First-principles data

Compound; Space group; Case; Method; Surface energy [J/m2]
CsBr2Cl5; P-1; (001) surface; r2SCAN+rVV10; 0.15
monoclinic Bi2O(SeO4)2 (2 0 1) surface; C2/m; -; r2SCAN; 0.30